| Compound | Space group | Case | Method | d(Pt–N) for the 4 closest N atoms [Å] | Stretching force constant between platinum and each of its 4 nearest nitrogen atoms [eV/Å²] |
|---|---|---|---|---|---|
| wurtzite GaN | P63mc | Pt_Ga center, charge-neutral, N↑ − N↓ = 3 | GGA-PBEsol | 2.09 | 6.5 |